Simulation summary

InGa3As4 in P-4m2 by GGA-PBEsol → elastic constant C44 46.91 GPa, Poisson's ratio (Hill average) 0.260, Vickers hardness (empirical estimate) 5.558 GPa, longitudinal speed of sound in a polycrystal 4.585 km/s, transverse speed of sound in a polycrystal 2.612 km/s, elastic Debye temperature 299.7 K
MgGeN2 in P3m1, trigonal, under biaxial strain of +0.75% in the (0001) plane by GGA-PBEsol → elastic constant C44 55.85 GPa, energy relative to the unstrained cell 1.257 meV/atom, mean in-plane stress, positive in tension 2.266 GPa, Poisson's ratio (Hill average) 0.272, longitudinal speed of sound in a polycrystal 7.239 km/s, transverse speed of sound in a polycrystal 4.048 km/s
NbMoCSi in P3m1, trigonal by MACE-MPA-0 (machine-learned potential) → elastic constant C44 80.27 GPa, Poisson's ratio (Hill average) 0.358
rock-salt NbC in Fm-3m, cubic by GGA-PBEsol → elastic constant C44 170.7 GPa, Poisson's ratio (Hill average) 0.228, longitudinal speed of sound in a polycrystal 8.753 km/s, transverse speed of sound in a polycrystal 5.195 km/s, elastic Debye temperature 770.1 K [measured: C44 = 150 GPa (rock salt, single crystal), Poisson's ratio = 0.227, Debye temperature = 637 K (NaCl type, 298 K, diffraction, X-ray Debye-Waller factors)]
GaBNAs in P-6m2, -1% biaxial strain in the (0001) plane by PBE+D3(BJ) → elastic constant C44 4.35 GPa, energy relative to the unstrained cell 5.721 meV/atom, Poisson's ratio (Hill average) 0.285
body-centered cubic Na by r²SCAN → elastic constant C44 6.30 GPa, Drude plasma energy (mean over directions) 6.102 eV, resistivity times mean free path, ρλ (mean over directions) 14.36 10⁻¹⁶ Ω m², Poisson's ratio (Hill average) 0.335 [measured: C44 = 4.2 GPa (cubic, single crystal, 298 K, adiabatic), plasma energy = 5.71 eV (bcc, optical), Poisson's ratio = 0.34 (bcc, 298 K, annealed)]
AlIrAgCu in P3m1, trigonal by PET-MAD-S 1.6 (machine-learned potential) → elastic constant C44 48.65 GPa, Poisson's ratio (Hill average) 0.300, longitudinal speed of sound in a polycrystal 4.604 km/s, transverse speed of sound in a polycrystal 2.461 km/s, elastic Debye temperature 336.1 K
Zn2HgSeTe2 in I-4m2, tetragonal by Stillinger-Weber (force field) → elastic constant C44 27.55 GPa, Poisson's ratio (Hill average) 0.336, longitudinal speed of sound in a polycrystal 3.565 km/s, transverse speed of sound in a polycrystal 1.772 km/s, elastic Debye temperature 194.9 K